When a vacancy of Ga in zinc-blende GaAs (F-43m) (charge -1, spin 1, about C3v symmetry, nucleus: As with 4 Ga at 2.45 to 2.47 Å, 4.12 Å from the atom with the most spin, mean of 3 alike) is calculated with DFT-HSE06 (remark: probably depends on the cell's size; the isotropic part lacks core polarization; in a test radical the isotropic part was over 25% off the all-electron value), the isotropic ⁷⁵As hyperfine coupling a is 4.80 MHz and the axial ⁷⁵As hyperfine coupling b (A∥ = a + 2b) is 5.96 MHz.